* magnesium zinc mercury arsenide (Mg₄ZnHgAs₄) (space group No. 156), 1/1 SL: PET-OMat-S (machine-learned potential) bulk modulus 54 GPa
* Cs₂LaScCd₂S₆ (space group No. 38), 2/2 SL: PET-OMat-S (machine-learned potential) bulk modulus 24 GPa
* Pb₂SeS (space group No. 123), 3/3 SL: LDA bulk modulus 62 GPa
* InGaAs2 (space group P3m1), 2 + 2 superlattice: GFN1-xTB (tight binding) bulk modulus 58 GPa
* intermetallic YScAu₂Cd₂ (space group No. 123), 1/1 SL: PET-OMat-S (machine-learned potential) bulk modulus 78 GPa
* intermetallic Ta₅V₅Ru₂ (space group No. 47), 1/1 SL: PET-MAD-S 1.6 (machine-learned potential) bulk modulus 178 GPa
* Cs₂MoI₃Br₃ (space group No. 156), 1/1 SL: PET-OMat-S (machine-learned potential) bulk modulus 6 GPa
* intermetallic MoWCo₈Pt₂ (space group No. 115), 1/1 SL: PET-OMat-S (machine-learned potential) bulk modulus 170 GPa
* cupric oxide (space group No. 131): WC bulk modulus 170 GPa
* NiGe2 (space group Fm-3m): HSE06 bulk modulus 121 GPa
* Zn₂TeSe (space group No. 122): PET-OMat-S (machine-learned potential) bulk modulus 48 GPa
* hcp silver (space group No. 194): HSE06 bulk modulus 88 GPa [lab value: Ag (Fm-3m): bulk modulus 103.6 GPa (single crystal, from (C11+2C12)/3, ultrasonic)]
* Ni2BC (space group Amm2), 1 + 1 superlattice: PBEsol bulk modulus 270 GPa
* intermetallic TaCoNiAl (space group No. 216), 1/1 SL: r²SCAN bulk modulus 219 GPa
* TaNbGaC (space group Pc), 2 + 2 superlattice: PET-MAD-S 1.6 (machine-learned potential) bulk modulus 176 GPa
* intermetallic FePd₅ (space group No. 65): EAM (force field) bulk modulus 198 GPa
* scandium indium nitride (ScInN₂) (space group No. 113), 2/2 SL: PET-OMat-S (machine-learned potential) bulk modulus 115 GPa
* MnCoFe6Pd2Ni2 (space group Pm), 1 + 1 superlattice: PET-OMat-S (machine-learned potential) bulk modulus 130 GPa
* Hf₂Nb₂C₂SeS (space group No. 187), 1/1 SL: PET-OMAD-S (machine-learned potential) bulk modulus 177 GPa
* CoPdSi2 (space group P21): PET-OMat-S (machine-learned potential) bulk modulus 183 GPa
* fluorite-type PtAl2 (space group Fm-3m): SevenNet-l3i5 (machine-learned potential) bulk modulus 129 GPa
* Ag2Cd2InGa (space group Pm): MACE-MPA-0 (machine-learned potential) bulk modulus 50 GPa
* intermetallic BaCa₂Mg (space group No. 99): MACE-MPA-0 (machine-learned potential) bulk modulus 17 GPa
* magnesium zinc tin antimonide (MgZnSn₂Sb₄) (space group No. 82), 1/1 SL: SevenNet-0 (machine-learned potential) bulk modulus 41 GPa